GdPdIn4 in No. 11 was studied in PBE+U, where its maximum site-projected spin moment equals 6.950 Bohr magnetons.

Within PBE+U, KAgVF6 in No. 216 is found to have a maximum site-projected spin moment of 1.145 Bohr magnetons.

Within HSE06, CrMoCN in P3m1 (-1% biaxial strain in the (0001) plane) is found to have a maximum site-projected spin moment of 1.477 Bohr magnetons.

Within PW91, Co4FePt3 in No. 139 is found to have a maximum site-projected spin moment of 2.937 Bohr magnetons.

Within PBE, CuCo5O8 in No. 216 is found to have a maximum site-projected spin moment of 2.378 Bohr magnetons.

Tl2MnGeTe4 in No. 121 ((001) plane strained biaxially by -2.4%) was studied in RPBE, where its maximum site-projected spin moment equals 4.421 Bohr magnetons.

Rb2AgMnF6 in No. 225 was studied in r2SCAN, where its maximum site-projected spin moment equals 4.030 Bohr magnetons.

BaBe2FeO4 in No. 190 was studied in PBE+U, where its maximum site-projected spin moment equals 3.700 Bohr magnetons.

Within LDA, nickel (Ni) (ferromagnetic (111) sheets with alternating magnetization) is found to have a maximum site-projected spin moment of 0.156 Bohr magnetons. In experiments on Ni (fcc, Fm-3m), the ordered moment is 0.6 μB (for Ni, 0 K, neutron diffraction).

Within r2SCAN, KV3Ge2O9 in No. 194 is found to have a maximum site-projected spin moment of 1.850 Bohr magnetons.

Co2RhNiP2 in No. 189 ([0001] axis strained uniaxially by +2%) was studied in PBE, where its maximum site-projected spin moment equals 0.555 Bohr magnetons, its energy difference ΔE with respect to the unstrained lattice equals 1.030 meV per atom and its axial stress under uniaxial loading (tensile positive) equals 1.632 GPa.

Within PW91, EuPd2Si2 in No. 139 is found to have a maximum site-projected spin moment of 6.578 Bohr magnetons.

Sr3MnGe5O14 in P321 was studied in PBE+U, where its maximum site-projected spin moment equals 4.610 Bohr magnetons.

La3NiSnO8 in No. 63 was studied in r2SCAN, where its maximum site-projected spin moment equals 0.900 Bohr magnetons.

Sr3FeNb2O9 in P-3m1 was studied in PBE+U, where its maximum site-projected spin moment equals 4.130 Bohr magnetons.

Within PBE+U, CsSc2CrF10 in No. 51 is found to have a maximum site-projected spin moment of 2.910 Bohr magnetons.

Within PBEsol, Eu6AgIn in No. 187 is found to have a maximum site-projected spin moment of 7.048 Bohr magnetons.

potassium hexaiodorhenate (K2ReI6) in No. 225 was studied in PBEsol (remark: not the ground state), where its maximum site-projected spin moment equals 2.016 Bohr magnetons.

Within PBE, gadolinium scandate (GdScO3) in No. 62 ((001) plane strained biaxially by +2%) is found to have a maximum site-projected spin moment of 6.777 Bohr magnetons, an energy difference ΔE with respect to the unstrained lattice of 8.221 meV per atom and an average of the two in-plane principal stresses (tension taken as positive) of 5.291 GPa.

Within rev-vdW-DF2, manganese(II) iodide (MnI2) in No. 164 (at 2 GPa) (remark: not the ground state) is found to have a maximum site-projected spin moment of 4.313 Bohr magnetons. Measurements on MnI2 (hexagonal, P-3m1) at ambient pressure find an ordered moment of 4.6 μB (for Mn, neutron diffraction).

EuZn2CSe in No. 156 ((0001) plane strained biaxially by -1%) was studied in PBE, where its maximum site-projected spin moment equals 6.565 Bohr magnetons, its energy difference ΔE with respect to the unstrained lattice equals 1.623 meV per atom and its average of the two in-plane principal stresses (tension taken as positive) equals -1.361 GPa.

Within PBEsol, Pb2TiTaO6 in No. 123 (+1% [100] uniaxial strain, lateral dimensions fixed) (remark: doubtful) is found to have a maximum site-projected spin moment of 0.358 Bohr magnetons.

barium iron tantalate (Ba2FeTaO6) in No. 225 was studied in PBE+U, where its maximum site-projected spin moment equals 4.136 Bohr magnetons.

Within PBE, VMn4Si2 in No. 102 is found to have a maximum site-projected spin moment of 1.300 Bohr magnetons.